{"formula": "orthorhombic Ca3Au7Sn2Ge2", "sg": "No. 44", "xc": "Meep, on r²SCAN", "WGP ER (λ = 248 nm) [dB]": 19.1, "TM transmittance of the wire-grid polarizer at 248 nm [%]": 42}
{"formula": "trigonal Li5Nb5WO18", "sg": "No. 143", "xc": "r²SCANh", "atomic volume [Å3/atom]": 10.8}
{"formula": "tetragonal LiGa2Al", "sg": "No. 123", "xc": "DFT (r2SCAN)", "hyperbolic window width ΔE [eV]": 0.00, "C*": 3, "L* colour parameter": 92, "red–green coordinate a*": -2, "CIE b*": -3, "smallest principal value of ħω_p [eV]": 9.52}
{"formula": "tetragonal Sc3C4(100)", "sg": "No. 87", "xc": "DFT (PBEsol)", "surface energy γ [J m-2]": 1.86}
{"formula": "tetragonal Ta3W2", "sg": "No. 139", "lab value": "Ta0.6W0.4 (alloy, Im-3m): Young's modulus = 290 GPa (polycrystal, powder metallurgy, read from smoothed curve)", "xc": "r²SCAN+rVV10", "modulus of elasticity in shear [GPa]": 68, "Young modulus [GPa]": 186}
{"formula": "monoclinic BaGeSi", "sg": "No. 11", "xc": "DFT (r2SCAN)", "modulus of elasticity in shear [GPa]": 20, "Young modulus [GPa]": 50}
{"formula": "cubic CuBeSi", "sg": "No. 216", "case": "spin-orbit: if heavy", "xc": "isotropic Eliashberg theory in r²SCAN", "isotropic Eliashberg T_c [K]": 3.5}
{"formula": "Li5Te4I", "sg": "I4/mmm", "case": "(101) surface", "xc": "r²SCAN+rVV10", "remark": "perhaps lowered by a distortion", "surface energy γ [J m-2]": 0.08}
{"formula": "tetragonal Cu2InAlSe4", "sg": "No. 82", "case": "temperature: 300", "xc": "hybrid DFT (HSE06)", "lattice thermal conductivity along the most conductive direction at 300 K from the Boltzmann transport equation with HSE06 [W/mK]": 5.13, "HSE06-BTE average κ_lat at 300 K with no isotope scattering [W/mK]": 4.94, "fractional four-phonon scattering rate Γ_4/Γ_tot of heat-carrying phonons at 300 K from the HSE06 Boltzmann transport equation (BTE) [%]": 16.6, "phonon MFP at 50% of cumulative κ_L at 300 K from the HSE06 Boltzmann transport equation [nm]": 155.4, "aa component of the lattice thermal conductivity tensor at 300 K (phonon Boltzmann equation, DFT-HSE06) [W/mK]": 4.80, "lattice thermal conductivity along the b axis at 300 K from the Boltzmann transport equation with HSE06 [W/mK]": 4.80}
{"formula": "hexagonal GaGeSe", "sg": "No. 186", "xc": "HSE06 with spin-orbit coupling", "HSE06 direct–fundamental gap difference including SOC [eV]": 0.00, "HSE06 energy gap without minus with spin-orbit interaction [eV]": 0.11}
{"formula": "rhombohedral Ag2MgGeTe4", "sg": "No. 166", "xc": "r²SCAN+rVV10", "crystallographic density D_x [g/cm^3]": 6.83, "formation energy with respect to competing phases [meV atom⁻¹]": 82, "cohesion energy [eV atom⁻¹]": 3.01, "density of states at the Fermi energy [per eV per atom]": 0.61}
{"formula": "trigonal GaAl4As5", "sg": "No. 156", "xc": "r²SCAN+rVV10", "ΔE_f [eV atom⁻¹]": -0.57}
{"formula": "orthorhombic ZnAlNOF6", "sg": "No. 46", "xc": "HSE06+D3", "atomic volume [Å3/atom]": 12.6}
{"formula": "monoclinic ThRu4As10P2", "sg": "No. 12", "case": "temperature: 300", "xc": "DFT (r2SCAN)", "c-axis lattice thermal conductivity at 300 K from the Boltzmann transport equation with r2SCAN [W/mK]": 5.45}
{"formula": "TmHO", "sg": "Pnma", "xc": "hybrid DFT (HSE06)", "remark": "4f levels left out", "calculated electronic band gap [eV]": 4.02}
{"formula": "monoclinic CsHf2Zr4As4Te4", "sg": "No. 10", "xc": "DFT (r2SCAN)", "atomic volume [Å3/atom]": 28.2}
{"formula": "rhombohedral Ca3La3In2(02-21)", "sg": "No. 166", "xc": "DFT (r2SCAN)", "surface energy γ [J m-2]": 0.76}
{"formula": "Cd2Se3S", "sg": "P21", "case": "temperature: 600, bands: hse06, carriers: holes, doping: 19", "xc": "r²SCAN's bands fitted to HSE06's (with spin-orbit coupling)", "band-gap energy of the bands employed, from HSE06 with spin-orbit coupling (SOC) [eV]": 1.58}
{"formula": "tetragonal PdSi3As4", "sg": "No. 121", "xc": "DFT (r2SCAN)", "atomic volume [Å3/atom]": 21.3}
{"formula": "trigonal KAl3SnP4", "sg": "No. 156", "xc": "r²SCAN+rVV10", "bulk modulus B_0 [GPa]": 57}
{"formula": "C14 Laves phase DyMg2", "sg": "No. 194", "xc": "r²SCAN, quasi-harmonic to first order", "r²SCAN orientation-averaged coefficient of linear thermal expansion at 300 K [10⁻⁶/K]": 14.9, "linear thermal expansivity α averaged from 300 K to 1000 K using the r2SCAN meta-GGA [10⁻⁶/K]": 15.7, "r2SCAN-calculated mean Grüneisen constant at 300 K": 1.27, "isochoric temperature derivative of pressure at 300 K from r2SCAN [MPa/K]": 1.97}
{"formula": "tetragonal SrCuAsH", "sg": "No. 129", "xc": "r²SCAN+rVV10", "modulus of elasticity in shear [GPa]": 32, "Young modulus [GPa]": 80}
{"formula": "CoRuB2", "sg": "Cmcm", "xc": "DFT (r2SCAN)", "magnetization M [μB/atom]": 0.00}
{"formula": "cubic TiFeIrAl(111)", "sg": "No. 216", "case": "spin-paired calculation", "xc": "DFT (r2SCAN)", "remark": "may be polar", "surface energy γ [J m-2]": 3.23}
{"formula": "cubic SrPd3O4", "sg": "No. 223", "xc": "hybrid DFT (HSE06)", "ΔE_f [eV atom⁻¹]": -1.19}
{"formula": "tetragonal MgAu2O4", "sg": "No. 80", "xc": "DFT (r2SCAN)", "modulus of elasticity in shear [GPa]": 59, "Young modulus [GPa]": 151}
{"formula": "Ti2In5", "sg": "P4/mbm", "xc": "DFT (r2SCAN)", "atomic volume [Å3/atom]": 21.6}
{"formula": "trigonal ZnGaON", "sg": "No. 156", "case": "temperature: 300, grain: 20", "xc": "DFT (r2SCAN)", "max. principal κ_L (300 K, BTE, r2SCAN) [W/mK]": 73.33, "isotopically pure average lattice thermal conductivity at 300 K (r2SCAN, BTE) [W/mK]": 75.36, "proportion of heat-carrying phonon scattering due to four-phonon interactions in an r2SCAN BTE calculation at 300 K [%]": 7.0, "phonon mean free path at 50% cumulative lattice thermal conductivity at 300 K (BTE, r2SCAN) [nm]": 366.6, "r2SCAN-BTE κ_l ∥ a at 300 K [W/mK]": 73.33, "lattice contribution to the thermal conductivity along b at 300 K (Boltzmann transport, r2SCAN meta-GGA) [W/mK]": 73.33}
{"formula": "NiPd2ZnAl2", "sg": "Pmc21", "xc": "DFT (r2SCAN)", "calculated electronic band gap [eV]": 0.00}
{"formula": "cubic NiCo2S4", "sg": "No. 227", "case": "spin-orbit: if heavy", "xc": "DFT (r2SCAN)", "ρ_ph(300 K) along the best-conducting direction (r2SCAN, SOC-corrected where applicable) [uOhm cm]": 45.31, "r2SCAN electrical resistivity anisotropy ratio (max/min, including any SOC correction)": 1.00, "phonon contribution to the resistivity at 77 K from Ziman's formula with the r2SCAN functional and any spin-orbit coupling (SOC) correction [uOhm cm]": 4.18, "relative increase in electron-phonon resistivity with temperature at 300 K in r²SCAN (spin-orbit correction included, if any) [% per K]": 0.408, "Drude relaxation time at 300 K [fs]": 14.3, "Drude plasma frequency calculated with r2SCAN [eV]": 2.74}
{"formula": "trigonal Ni6Zr7S14", "sg": "No. 143", "xc": "DFT (r2SCAN)", "calculated electronic band gap [eV]": 0.11}
{"formula": "hexagonal MnSe(10-12)", "sg": "No. 194", "xc": "DFT (r2SCAN)", "remark": "perhaps lowered by a distortion", "surface energy γ [J m-2]": 0.56}